According to HSE, GeSe (P3m1) has a complexity factor of the electrons in HSE06 of 4.6, an electron mass in HSE06, in the lightest direction of 0.26 mₑ, an electron mass in HSE06, in the heaviest direction of 0.33 mₑ, a least vertical distance from the electrons' band to the next, near its edge, in HSE06 of 2.71 eV, an assured complexity factor of the electrons in HSE06 of 3.1 and an assured density-of-states mass of the electrons in HSE06 of 0.74 mₑ.
According to HSE, Cd₂GaF₇ (C2/m) has a complexity factor of the electrons in HSE06 of 1, an electron mass in HSE06, in the lightest direction of 0.41 mₑ, an electron mass in HSE06, in the heaviest direction of 0.53 mₑ, a least vertical distance from the electrons' band to the next, near its edge, in HSE06 of 2.79 eV, an assured complexity factor of the electrons in HSE06 of 1 and an assured density-of-states mass of the electrons in HSE06 of 0.46 mₑ.
According to HSE, AlB₄P₄N (R3m) has a complexity factor of the electrons in HSE06 of 8.9, an electron mass in HSE06, in the lightest direction of 0.36 mₑ, an electron mass in HSE06, in the heaviest direction of 0.42 mₑ, a least vertical distance from the electrons' band to the next, near its edge, in HSE06 of 0.34 eV, an assured complexity factor of the electrons in HSE06 of 8.9 and an assured density-of-states mass of the electrons in HSE06 of 1.71 mₑ.
According to HSE, 2H-WS2 (P63/mmc) has a complexity factor of the electrons in HSE06 of 5.7, an electron mass in HSE06, in the lightest direction of 0.53 mₑ, an electron mass in HSE06, in the heaviest direction of 0.54 mₑ, a least vertical distance from the electrons' band to the next, near its edge, in HSE06 of 0.72 eV, an assured complexity factor of the electrons in HSE06 of 5.7 and an assured density-of-states mass of the electrons in HSE06 of 1.73 mₑ.